Calculated properties

low-density a-InGaZnO4 (ρ = 5.53 g/cm³), O atom (bonded to 2 In and 1 Zn; 3.93 Å from the defect) at an O vacancy holding one H (charge -1; as H on metal; the missing O was bonded to 2 In and 1 Zn; nearest metals In at 2.0 Å, In at 2.1 Å, Zn at 2.7 Å, Zn at 3.5 Å and In at 3.6 Å); HSE06 on r2SCAN geometries (remark: such values missed their lab check; a learned potential made the glass; it may ionize in a larger cell; metals trap two of the electrons, and in HSE06 such forms are almost never as stable as charge +1); quadrupole coupling C_Q of ¹⁷O: 5.01 MHz
amorphous Ga-Zn-O with Ga:Zn = 5:1, O atom (bonded to 2 Ga and 1 Zn; 2.30 Å from the defect) at interstitial H (charge -1; as a hydroxyl; nearest metals Zn at 2.4 Å, Ga at 2.4 Å, Ga at 2.9 Å, Ga at 3.1 Å and Ga at 3.6 Å); LAK on r2SCAN geometries (remark: such values missed their lab check; a learned potential made the glass; metals trap two of the electrons, and in HSE06 such forms are almost never as stable as charge +1; includes a lasting rearrangement of the glass); quadrupole coupling C_Q of ¹⁷O: 3.87 MHz